r²SCAN+rVV10 predicts that one H2 molecule in methyl-terminated OSG (SiCOH) with Me/Si ≈ 0.67 (Si27C18O45H54 cell) (remark: not checked against measurements; the glass is a bond-switching model; in some cells the top is approximate, as no saddle converged) has a median of E_TS − E_gas for permeation over 5 cells (TS: highest point of the easiest path through the glass, gas: free-gas reference state) of 0.06 eV, an activation energy for permeation with ZPE correction (peak of the most favourable route through the glass, measured from the free gas, median across 5 cells) of 0.13 eV, a median migration energy E_m of 5 model cells (deepest site to the peak of the lowest-barrier path across the glass) of 0.17 eV and an E_diff incl. ZPE (top of easiest path through the glass vs. lowest site, median of 5 cells) of 0.19 eV.
r²SCAN on r²SCAN+rVV10 geometries gives one N2 molecule in SiO2 in a low-density amorphous state (passing through a ring of 8 Si and 8 O at one periodic cell's bottleneck, centred 2.76 Å from the nearest atom of the undisturbed structure, closest contact 2.84 Å between N of the gas and O of the glass) (remark: not checked against measurements; the glass is a bond-switching model; one of the path's saddles is unconfirmed, so the barrier may be too low; the top is approximate, as no saddle converged) a permeation activation energy E_P (maximum along the most favorable pathway through the glass, measured from the free gas) of 0.10 eV and a diffusion barrier (highest point on the lowest-barrier path through the glass, relative to the lowest-energy site) of 0.20 eV.